{"compound": "Nb2Sr3O8(0001) surface", "space_group": "R-3m, No. 166", "system": "Sr termination above 3 O", "method": "r2SCAN meta-GGA", "surface energy [J/m²]": 1.0}
{"compound": "U2KSe6(011) surface", "space_group": "Immm, No. 71", "system": "a half-occupied layer of K termination above Se", "method": "r2SCAN+rVV10", "surface energy [J/m²]": 0.5}
{"compound": "Hf3Ge(001) surface", "space_group": "P4_2/n, No. 86", "system": "Ge (out of HfGe) termination above Hf (out of HfGe), Hf, 2 Hf, Hf and HfGe", "method": "r2SCAN meta-GGA", "surface energy [J/m²]": 2.0}
{"compound": "Mo2Ba3O7(100) surface", "space_group": "I4/mmm, No. 139", "system": "Mo2Ba3O7 termination above Mo2Ba3O7", "method": "r2SCAN+U", "surface energy [J/m²]": 1.0}
{"compound": "Li3AlH6", "space_group": "R-3", "system": "(21-34) surface, ending in Li2H3 over Li2Al2H6", "method": "r2SCAN meta-GGA", "surface energy [J/m²]": 0.5}
{"compound": "Al2SbP", "space_group": "I-42d", "system": "(001) surface, ending in half a plane of Al over SbP", "method": "r2SCAN+rVV10", "surface energy [J/m²]": 1.2}
{"compound": "SrCo(AsO4)(OH)", "space_group": "P212121", "system": "(010) surface, ending in O over H and 2 O", "method": "r2SCAN+U", "surface energy [J/m²]": 0.7}
{"compound": "Cu2SrBaO4(110) surface", "space_group": "Amm2, No. 38", "system": "Cu2SrBaO4 termination above Cu2SrBaO4", "method": "r2SCAN meta-GGA", "surface energy [J/m²]": 0.6}
{"compound": "YLa2Si2(100) surface", "space_group": "P4/mbm, No. 127", "system": "a half-occupied layer of Y termination above Si", "method": "r2SCAN meta-GGA", "surface energy [J/m²]": 1.1}
{"compound": "Ru6MnSi5(100) surface", "space_group": "Cmmm, No. 65", "system": "Ru6MnSi5 termination above Ru6MnSi5", "method": "r2SCAN meta-GGA", "surface energy [J/m²]": 1.9}
{"compound": "Ti2YO5(010) surface", "space_group": "Pmmn, No. 59", "system": "O termination above Ti", "method": "r2SCAN meta-GGA", "surface energy [J/m²]": 0.9}
{"compound": "NbFe6Al5", "space_group": "Immm", "system": "(011) surface, ending in half a plane of Al over Fe, Al, Fe and Al", "method": "r2SCAN meta-GGA", "surface energy [J/m²]": 2.1}